Calculations on the LaP5(001) surface (P2_1/m) (La-terminated, with 2 P beneath, from the bulk band edges) with r2SCAN yield an electron affinity of 3.19 eV.